r2SCAN gives hexagonal plutonium diboride (PuB2) (P6/mmm) an ε_1 at 633 nm of -0.99 and an ε_2 at 633 nm of 22.
r2SCAN gives triclinic CaPdO(AsO4) (P-1) a theoretical E_g (direct) of 0.29 eV.
r2SCAN gives orthorhombic SrMgAgGa2 (Imm2) an ε_1 at 633 nm of 5.5 and an ε_2 at 633 nm of 18.
r2SCAN + spin-orbit coupling predicts that orthorhombic Sr2WO5 (Pnma) has a valence-band spin splitting of 0.00 meV, a valence-band spin-splitting coefficient α of 0.00 eV Å, a spin splitting Δ_CB of 0.00 meV and a spin-splitting parameter α of the conduction band of 0.00 eV Å.